Simulation summary

| crystal | space group | case | theory | remark | result |
|---|---|---|---|---|---|
| W3MoS5Te3 | Pm | neutral S vacancy (site 2 of 5), 24-atom cell, from the pure elements | rVV10 | - | formation energy 3.5 eV |
| Pd3NiSi2Ge2 | #6 | - | optB88-vdW | - | calculated band gap 0.0 eV |
| silver indium tin antimonide Ag10In3SnSb2 | #6 | neutral oxygen at an interstitial site (O_i), 32-atom cell | r2SCAN | - | largest shift of a host atom 1.839 Å |
| Ti-Pd-Au compound TiPdAu2 | #59 | - | WC | doubtful: it includes the strain energy of another functional's geometry | formation energy -0.5 eV/atom |
| cadmium zinc sulfide Cd5Zn2S7 | #1 | mercury substituting for cadmium (HgCd) (site 5 of 5), 1 in 10 | r2SCAN | - | lattice constant a 4.034 Å; lattice constant b 6.999 Å; lattice constant c 12.29 Å; mean distance from the doped site to its 4 nearest neighbours 2.562 Å; change in volume per atom 0.166 % |
| Sc5PSe4 | I4/m | - | HSE06 | - | density of states within about 0.4 eV of the Fermi level 0.323 states/eV per atom |
| hafnium zinc indium carbide Hf4ZnInC2 | #187 | (11-20) face, 8.2 Å film | HSE03 | doubtful: it includes the strain energy of another functional's geometry | surface energy 2.2 J/m2 |
| titanium molybdenum aluminum carbide Ti2MoAlC2 | #186 | - | HSE06 | - | density of states within about 0.4 eV of the Fermi level 0.268 states/eV per atom |
| Ta-Nb-Fe compound Ta2NbFe9 | #166 | neutral niobium antisite on the iron site (NbFe) (site 2 of 3), 36-atom cell, from the pure elements | r2SCAN | - | formation energy 0.8 eV |
| silver copper fluoride AgCuF6 | #149 | neutral oxygen at an interstitial site (O_i), 24-atom cell | PBEsol0 | - | calculated widest gap near the Fermi level 2.680 eV; calculated gap between filled and empty levels 2.680 eV; net spin moment of the cell 0.000 μB; largest spin moment on one atom 1.242 μB |
| YSc2Zn | P4mm | neutral H interstitial, 32-atom cell, from the pure elements | r2SCAN | - | formation energy -1.2 eV |
| Hf-Ti-Zn compound Hf3TiZn | #63 | - | r2SCAN | - | formation energy -0.1 eV/atom |
| hafnium zirconium titanium sulfide HfZrTi2S8 | - | 2D sheet | PBEsol | - | ionization energy 6.0 eV |
| TlCdInBr6 | P312 | (11-20) surface, 3.5 Å film | HSE06 | - | mean distance to the nearest neighbour 2.594 Å; distance between the film's outermost nuclei 3.227 Å; shortest distance between two atoms 2.474 Å |
| MgSiO3 perovskite | - | molybdenum substituting for magnesium (MoMg), 1 in 8 | r2SCAN | doubtful: the cell isn't fully relaxed | net spin moment of the cell 2 μB; largest spin moment on one atom 1.296 μB |
| Pb10S9Se | #12 | neutral sulfur vacancy (VS) (site 1 of 5), 40-atom cell, from the pure elements | LDA | doubtful: it includes the strain energy of another functional's geometry | formation energy 2.7 eV |